ordered Zr₀.₅Ti₀.₅Cu (space group Cm) | MACE-MPA-0 (machine-learned potential) | enthalpy of formation -0.1 eV/atom
ScPSe2Te2 (space group P-6m2) | MACE-MPA-0 (machine-learned potential) (remark: doubtful: it includes the strain energy of another functional's geometry) | enthalpy of formation -0.5 eV/atom
Mn₂AlO₃F (space group Pnma) | PBE+U | enthalpy of formation -2.5 eV/atom
HfSiC2 (space group R3m) | SCAN | enthalpy of formation -0.1 eV/atom